First-principles data

When a (0001) film of Si3N4 (about 7 Å thick, with P for the outermost N) is calculated with LDA, the electron affinity is 4.75 eV.

When the (0001) face of alpha-quartz GeO₂ (5.8 Å thick film) is calculated with RPBE, the electron affinity is 6.16 eV.

As measured, Al2O3 (phase not stated) has an electron affinity of 1.92 eV. We ran PBE0@PBE on the (112̄0) face of rhombohedral Al₂O₃ [R3̄] (9.6 Å thick film) and found that its electron affinity is 2.83 eV.

We ran r²SCAN on an atomically thin sheet of Hf₃Se₅S and found that its electron affinity is 4.93 eV.

We ran PBE on the (100) face of tetragonal B₂AlN₃ [I4̄m2] (6.8 Å thick film) and found that its electron affinity is 3.94 eV.

We ran PBEsol on the (112̄0) face of rhombohedral CdPbSSe [R3m] (10.4 Å thick film) and found that its electron affinity is 3.68 eV.

We ran AM05 on the (100) face of tetragonal SnTiO₄ [I4̄m2] (3.9 Å thick film) and found that its electron affinity is 5.01 eV.

As measured, SiO2 (phase not stated) has an electron affinity of 0.9 eV. When the (001) face of rutile-type SiO₂ (5.4 Å thick film) is calculated with revPBE, the electron affinity is 3.47 eV.

When the (11-20) surface of In2PSb [P3m1] (8.9 Å film) is calculated with r²SCAN, the electron affinity is 3.82 eV.

When a neutral Se vacancy (next to 3 Sn) in a sheet of HfSn2S4Se2 (27-atom cell) is calculated with HSE06 (remark: doubtful), the electron affinity is 5.15 eV.

In the lab, CdTe (F-43m) shows an electron affinity of 4.28 eV (p-type). When the (112̄0) face of wurtzite CdTe (6.9 Å thick film) is calculated with SCAN, the electron affinity is 3.60 eV.

We ran r²SCAN+D3(BJ) on an atomically thin sheet of rhombohedral GaTe [R3m] (N = 4 layers) (remark: doubtful) and found that its electron affinity is 4.16 eV.